Simulation summary

Crystal, Method, Energy referenced to the starting point [eV]
"Si: the Si(001) surface with 1 Sb, 1 Si and 3 H added, structure 8f566d", PBEsol, -1.98